Calculated properties

calcium magnesium tungstate (Ca2MgWO6) (Fm-3m) was studied in DFT (r2SCAN) (remark: doubtful), where its hole mass (harmonic mean over directions) equals 1.287 m_e.